Calculated properties

1. tetragonal CoMnHf<sub>2</sub>(110) surface in P4/mmm, tetragonal, 6.6 Å film: PBE (remark: doubtful: it includes the strain energy of another functional's geometry) γ<sub>surf</sub> 2.3 J m-2
2. rhombohedral RbAsF<sub>6</sub>(11-20) surface in R-3, rhombohedral, 7.6 Å film: PBEsol+D3(BJ) (remark: doubtful: it includes the strain energy of another functional's geometry) γ<sub>surf</sub> 0.2 J m-2
3. orthorhombic BiLiSeTe(100) surface in Pmn2<sub>1</sub>, orthorhombic, 8.9 Å film: LDA (remark: doubtful: it includes the strain energy of another functional's geometry) γ<sub>surf</sub> 0.3 J m-2
4. In2Bi in P63/mmc, (11-20) surface, 10.8 Å film: PBEsol γ<sub>surf</sub> 0.4 J m-2
5. cubic BaCl2 in Fm-3m, (110) surface, 7.7 Å film: PET-OMAD-S (machine-learned potential) γ<sub>surf</sub> 0.3 J m-2
6. monoclinic TiGeSi(001) surface in C2/c, monoclinic, 8.6 Å film: PBEsol γ<sub>surf</sub> 1.9 J m-2
7. tetragonal CdCa<sub>3</sub>O<sub>4</sub>(110) surface in P4/mmm, tetragonal, 7.1 Å film: PBEsol γ<sub>surf</sub> 0.7 J m-2
8. Pt in Fm-3m, (001) surface, 7.8 Å film: PET-OMat-S (machine-learned potential) γ<sub>surf</sub> 1.9 J m-2 [measured: Pt (Fm-3m): mean surface energy 2.28 J/m² (at the melting point)]